First-principles data

[hybrid DFT (HSE06)] HfTiNiSi2 in I-4m2, Nb-on-Hf substitution, substitution level 1/5: computed gap between the highest occupied and lowest unoccupied levels = 0.000 eV